- a-In–Ga–Zn–O with cation ratio In:Ga:Zn = 3:2:1, O atom (bonded to 2 Ga and 1 Zn; 3.35 Å from the defect) at an O vacancy holding two H (charge +2; as one H on metal and a hydroxyl; the missing O was bonded to 2 In, 1 Ga and 1 Zn; nearest metals Ga at 1.9 Å, Zn at 2.4 Å, In at 2.7 Å, In at 3.0 Å and In at 3.7 Å): r2SCAN meta-GGA (remark: not checked against measurements; a learned potential made the glass; without the cell's charged background, about 0.2 eV higher per unit of positive charge; with the core hole its sign may differ) initial-state oxygen 1s core-electron binding energy minus its mean value in the film without defects 0.38 eV, initial-state ΔBE(O 1s) vs. the same atom without the defect 0.22 eV